{"formula": "non-crystalline In-Zn oxide of metal composition In:Zn = 1:2", "case": "Zn atom (neighbours O at 1.92, 1.92 and 1.94 Å; nearest metal Zn at 2.86 Å; 2.52 Å from the defect) at an O vacancy (charge +2; the missing O was bonded to 1 In and 3 Zn; nearest metals Zn at 2.0 Å, Zn at 2.1 Å, Zn at 2.5 Å, In at 2.8 Å and In at 2.9 Å)", "xc": "HSE06 ΔSCF on r2SCAN geometries", "remark": "not checked against measurements; a learned potential made the glass; includes a lasting rearrangement of the glass; without the cell's charged background, about 0.2 eV higher per unit of positive charge", "Zn 2p core-level binding energy shift relative to the Zn average in the defect-free film [eV]": 0.88}
{"formula": "non-crystalline Ga-Zn oxide of metal composition Ga:Zn = 1:5", "case": "Zn atom (with a share of the trapped electrons; neighbours O at 1.97, 1.98 and 2.16 Å; nearest metal Zn at 2.48 Å; 1.66 Å from the defect) at an O vacancy holding one H (charge -1; as H on metal; the missing O was bonded to 4 Zn; nearest metals Zn at 1.6 Å, Zn at 1.7 Å, Zn at 1.7 Å, Zn at 2.2 Å and Zn at 3.5 Å)", "xc": "HSE06 ΔSCF on r2SCAN geometries", "remark": "not checked against measurements; a learned potential made the glass; metals trap two of the electrons, and in HSE06 such forms are almost never as stable as charge +1; without the cell's charged background, about 0.2 eV higher per unit of positive charge", "Zn 2p core-level binding energy shift relative to the Zn average in the defect-free film [eV]": -0.15}
{"formula": "amorphous mixed oxide of indium, gallium and zinc in the atomic proportions 2:1:3", "case": "Zn atom (neighbours O at 2.01, 2.01 and 2.08 Å; H at 1.73 Å; nearest metal Zn at 3.05 Å; 1.73 Å from the defect) at an O vacancy holding one H (charge +1; as H on metal; the missing O was bonded to 2 In and 2 Zn; nearest metals Zn at 2.0 Å, In at 2.3 Å, In at 2.3 Å, Zn at 3.0 Å and Zn at 3.1 Å)", "xc": "LAK ΔSCF on r2SCAN geometries", "remark": "not checked against measurements; a learned potential made the glass; without the cell's charged background, about 0.2 eV higher per unit of positive charge", "Zn 2p core-level binding energy shift relative to the Zn average in the defect-free film [eV]": 0.60}
{"formula": "non-crystalline In-Zn oxide of metal composition In:Zn = 1:5", "case": "nearest metal to an H on metal at an O vacancy holding two H (charge 0)", "xc": "r2SCAN ΔSCF", "remark": "not checked against measurements; a learned potential made the glass", "avg. ΔBE(Zn 2p) (10 Zn sites, vs. mean Zn BE of the defect-free film) [eV]": 0.24, "Zn 2p XPS binding-energy shift from the element's average in the defect-free film (lowest of 10 sites occupied by Zn) [eV]": -0.22, "Zn 2p binding energy minus its mean over Zn atoms in the defect-free film, highest of 10 sites where the atom in question is Zn [eV]": 0.96, "1σ spread of the Zn 2p core-level binding-energy shift over 10 sites where that atom is Zn [eV]": 0.35}
{"formula": "amorphous mixed oxide of indium, gallium and zinc in the atomic proportions 1:1:4", "case": "Zn atom (neighbours O at 1.96, 1.98 and 1.99 Å; H at 1.64 Å; nearest metal Zn at 2.97 Å; 1.64 Å from the defect) at interstitial H (charge -1; as H on metal; nearest metals Zn at 1.6 Å, Zn at 1.7 Å, Ga at 3.0 Å, Ga at 3.1 Å and Zn at 3.6 Å)", "xc": "LAK ΔSCF on r2SCAN geometries", "remark": "not checked against measurements; a learned potential made the glass; usually not the lowest form at this charge; without the cell's charged background, about 0.2 eV higher per unit of positive charge", "Zn 2p core-level binding energy shift relative to the Zn average in the defect-free film [eV]": -0.11}
{"formula": "amorphous mixed oxide of indium, gallium and zinc in the atomic proportions 1:3:6", "case": "Zn atom (neighbours O at 1.86, 1.92, 1.98 and 1.99 Å; nearest metal Zn at 2.98 Å; 2.44 Å from the defect) at interstitial H (charge +1; as a hydroxyl; nearest metals Zn at 2.4 Å, Zn at 2.4 Å, Zn at 2.5 Å, Ga at 2.6 Å and Zn at 2.6 Å)", "xc": "LAK ΔSCF on r2SCAN geometries", "remark": "not checked against measurements; a learned potential made the glass; without the cell's charged background, about 0.2 eV higher per unit of positive charge", "Zn 2p core-level binding energy shift relative to the Zn average in the defect-free film [eV]": -0.29}
{"formula": "amorphous Ga-Zn oxide (Ga:Zn = 1:1)", "case": "Zn atom (neighbours O at 1.96, 2.04 and 2.35 Å; H at 1.60 Å; nearest metal Ga at 2.64 Å; 1.6 Å from the defect) at an O vacancy with one H 2.2 Å away (charge -1; as H on metal; the missing O was bonded to 1 Ga and 3 Zn; the metals nearest to the vacant site are Ga at 1.5 Å, Zn at 1.7 Å, Zn at 1.8 Å, Zn at 2.0 Å and Ga at 3.3 Å)", "xc": "r2SCAN ΔSCF", "remark": "not checked against measurements; a learned potential made the glass; metals trap two of the electrons; without the cell's charged background, about 0.2 eV higher per unit of positive charge", "Zn 2p core-level binding energy shift relative to the Zn average in the defect-free film [eV]": 0.55}